At the r2SCAN meta-GGA level, Zn₆Si₅O₁₆ (space group I4̄3m) shows a magnetic moment of 0.00 μB per atom.
According to r²SCAN+rVV10, MgIn₅ (space group I4/mcm) has a magnetic moment of 0.00 μB per atom.
At the r2SCAN meta-GGA level, Cu₁₄Ni₂Te₁₅ (space group Pm) shows a magnetic moment of 0.00 μB per atom.
According to r2SCAN meta-GGA, TaW₂CoB₃ (space group Cmcm) (remark: the magnetic order is undecided) has a magnetic moment of 0.08 μB per atom.
According to HSEsol, Cs₁₆Ag₈In₇BrCl₄₈ (space group I4/mmm) has a magnetic moment of 0.00 μB per atom.
According to r2SCAN meta-GGA, CuAl5O8 (space group F-43m) has a magnetic moment of 0.00 μB per atom.
According to r2SCAN meta-GGA, manganese monosilicide (MnSi) (space group Pnma) has a magnetic moment of 0.00 μB per atom. In the lab, MnSi (P213) shows a saturation moment per atom of 0.2 μB (magnetization measurement).
According to r²SCAN+rVV10, CsPt₃In₅Ga (space group R3̄m) has a magnetic moment of 0.00 μB per atom.
At the r2SCAN meta-GGA level, RhCuAl₂ (space group Cmme) shows a magnetic moment of 0.00 μB per atom.
At the DFT (PBEsol) level, Sc₈C₅H₃ (space group P4̄m2) shows a magnetic moment of 0.00 μB per atom.
According to r2SCAN meta-GGA, Y₄Zr₅W₂C₈ (space group C2/m) has a magnetic moment of 0.00 μB per atom.
At the r2SCAN meta-GGA level, Y₅AgSe₈ (space group C2/m) shows a magnetic moment of 0.00 μB per atom.
At the r2SCAN meta-GGA level, LiC₂ (space group P6/mmm) shows a magnetic moment of 0.00 μB per atom.
At the HSE06 hybrid DFT level, CuAlTeS (space group Cc) shows a magnetic moment of 0.00 μB per atom.
At the r2SCAN meta-GGA level, LuMn26Co27 (space group Pm-3m) shows a magnetic moment of 2.13 μB per atom.
According to HSE06 hybrid DFT, TlAuS2 (space group P4212) has a magnetic moment of 0.00 μB per atom.
According to r²SCAN+rVV10, RbLi₂Sc₃O₆ (space group P2/m) has a magnetic moment of 0.00 μB per atom.
According to HSEsol, SrBe₄O₅ (space group C2) has a magnetic moment of 0.00 μB per atom.
At the r2SCAN meta-GGA level, Ta₃In₂C₂ (space group P6₃/mmc) shows a magnetic moment of 0.00 μB per atom.
At the revTPSS level, SrTiN₂ (space group P4/nmm) shows a magnetic moment of 0.00 μB per atom.
At the HSE06 hybrid DFT level, CaSc₇V₇O₂₈(SO₄) (space group Cm) shows a magnetic moment of 0.00 μB per atom.
At the r2SCAN meta-GGA level, GdSiS3 (space group P21/c) (remark: the magnetic order is undecided) shows a magnetic moment of 0.00 μB per atom.
At the r2SCAN meta-GGA level, Li₇Ti₁₂CuB₃₂Cl (space group R3m) shows a magnetic moment of 0.00 μB per atom.
At the r²SCAN+rVV10 level, LuScSb₂ (space group P4/mmm) shows a magnetic moment of 0.00 μB per atom.
At the r²SCAN+D4 level, LiB₂₀N₂₀ (space group P2/m) shows a magnetic moment of 0.00 μB per atom.
According to r2SCAN meta-GGA, TaNi₁₃Pd₂Al₄ (space group P4/m) has a magnetic moment of 0.11 μB per atom.
According to r²SCAN+rVV10, K₆FeSb₅S₁₂ (space group C2) has a magnetic moment of 0.00 μB per atom.
At the r2SCAN meta-GGA level, CsYCu₂OI₄ (space group C2/m) shows a magnetic moment of 0.00 μB per atom.
According to r2SCAN meta-GGA, Ba₄Sc₂Hf₂O₁₁ (space group Ima2) has a magnetic moment of 0.00 μB per atom.
According to r²SCAN+rVV10, Pd2Ag3 (space group Immm) has a magnetic moment of 0.00 μB per atom.
According to r2SCAN meta-GGA, TiMnSi₂ (space group Pbam) has a magnetic moment of 0.00 μB per atom.
According to r²SCAN+rVV10, KLa₄Ti₁₂Bi₁₈ (space group Cmmm) (remark: the magnetic order is undecided) has a magnetic moment of 0.03 μB per atom.